Calculated properties

the zinc beryllium selenide ZnBe3Se4 in P-43m was studied in r2SCANh, where its calculated band gap equals 3.69 eV.
Within r2SCAN+rVV10, Sr3PbSe3S in Pm-3m is found to have a calculated band gap of 1.56 eV.
Within DFT (r2SCAN), the palladium hafnium titanium sulfide PdHfTi2S6 in R-3 is found to have a calculated band gap of 0.00 eV.
Within hybrid DFT (HSE06), La2SnS5 in Pbam is found to have a calculated band gap of 0.58 eV.